Calculated properties

Calculations on an O atom (bonded to 1 In, 1 Ga and 1 Zn; 3.94 Å from the defect) at interstitial H (charge +1; as a hydroxyl; nearest metals Ga at 2.3 Å, Zn at 2.5 Å, In at 2.6 Å, Ga at 2.8 Å and Zn at 3.4 Å) in amorphous InGaZnO4 of low density (5.24 g/cm³) with r2SCAN (remark: such values missed their lab check; a learned potential made the glass; includes a lasting rearrangement of the glass) yield a quadrupole coupling C_Q of ¹⁷O of 5.25 MHz and a field-gradient asymmetry η of 0.47.

Calculations on the reaction GaCH3(g) + H* → GaH(CH3)* (insertion in a surface bond) at a surface P atom on H-covered 2×2 InP(001) surface (one H adsorbed on each dimer, 1.39 nm² slab cell) with transition-state theory on HSE06-D3(BJ)//r²SCAN+rVV10 (remark: not checked against measurements) yield a log10 of the rate of crossing the barrier in s⁻¹ (from the gas at 1 Torr, per free site, 400 °C) of 4.6, a log10 of the rate of crossing the barrier in s⁻¹ (from the gas at 1 Torr, per free site, 550 °C) of 4.2, a log10 of the rate of crossing the barrier in s⁻¹ (from the gas at 1 Torr, per free site, 700 °C) of 4.0, a log10 of the rate constant of crossing the barrier in s⁻¹ (from the adsorbed state, 400 °C) of 9.1, a log10 of the rate constant of crossing the barrier in s⁻¹ (from the adsorbed state, 550 °C) of 9.8 and a log10 of the rate constant of crossing the barrier in s⁻¹ (from the adsorbed state, 700 °C) of 10.2.

Calculations on the dissociation of adsorbed AlH2(N(CH3)3) into adsorbed AlH2 and adsorbed N(CH3)3 on Cu(111) with RPBE//rev-vdW-DF2 yield an activation barrier from the adsorbed reactant of 0.69 eV.

With HISS + one-dimensional multiphonon theory with HSE06 coupling, we obtain for a substitutional lithium impurity at the gallium site in monoclinic gallium oxide (Ga site in a shell of 4 O, mean radius 1.84 Å, charge states -1 and -2 with net moments of 1 μB and 0 μB respectively, the -2 state being metastable) (remark: the host also self-traps holes; from an extrapolated curve; other routes probably dominate; such values missed their lab check badly, and real capture can be far faster) a direct multiphonon capture cross-section at 300 K (hole capture at charge -2) of 8.9e-16 cm².